Computed values

Within SCAN, covellite CuS in P63/mmc is found to have a net moment of 0.00 μB/atom.
monoclinic CdBiO2Cl in P21/m was studied in DFT-LDA, where its energy of formation equals -1.42 eV/atom.